HfNbMoIr (F-43m) by DFT-r2SCAN (remark: metallic, and in good metals electrons carry most of the heat) → Pugh's ductility index (B/G) 2.12, longitudinal sound velocity 5.20 km/s, transverse elastic wave velocity v_t 2.80 km/s, mean sound velocity v_m 3.12 km/s, Debye temperature (Θ_D) 363 K, minimum lattice thermal conductivity κ_min 0.91 W m⁻¹ K⁻¹
cubic Ga1 Mn1 Rh1 Ru1 (F-43m) by DFT-r2SCAN → Mn 3d partial density of states at the Fermi level per eV per Mn atom 0.46, Ru 4d partial density of states at the Fermi level per eV per Ru atom 0.85, Rh 4d partial density of states at the Fermi level per eV per Rh atom 0.47, Ga 4s partial density of states at the Fermi level per eV per Ga atom 0.023, Ga 4p partial density of states at the Fermi level per eV per Ga atom 0.10
orthorhombic Pd1 Rb2 Se2 (Immm) by r²SCAN+rVV10 → density of states effective mass for electrons 2.6 m_0, conduction-band effective DOS at room temperature 1.1e+20 cm^-3, spacing of the two lowest CBs 2.60 eV, effective mass (holes) 1.5 m_0, valence-band density-of-states effective mass 5.0 m_0, N_V (300 K) 2.8e+20 cm^-3
cubic Ag1 Rh5 S8 (F-43m) by DFT-r2SCAN → Drude plasma frequency 1.41 eV, root-mean-square Fermi velocity 1.79 ×10⁵ m/s, ρ_0 × λ 47.0 ×10⁻¹⁶ Ω m², spin polarisation of the current 100 %
Th3B2C3 (P2/m) by DFT-r2SCAN → real part of the dielectric function at 633 nm 2.9, ε″(633 nm) 13
rhombohedral Br1 Cd1 Sb1 Sr1 (R-3m) by r²SCAN+rVV10 shifted to the HSE06 gap → computed E_onset − E_g 0.58 eV, direct absorption onset at α = 10 μm⁻¹ 2.29 eV, linear absorption coefficient (direct transitions, 589 nm) 7.2 per μm, maximum theoretical PV efficiency for a 0.5-micrometer-thick absorber (direct absorption only) 17.2 %
tetragonal Ca1 Ge1 Rh1 Si2 (I4mm) by DFT-r2SCAN → real part of the dielectric function at 633 nm -7.2, ε″(633 nm) 14
tetragonal Mn1 Ni5 Zn4 (P4/mmm) by DFT-r2SCAN → elastic shear modulus 63.4 GPa, tensile modulus 169 GPa, Poisson ratio (ν) 0.33, crystal density 8.63 g/cm3, modulus of hydrostatic compression 166 GPa, universal anisotropy index A^U 4.6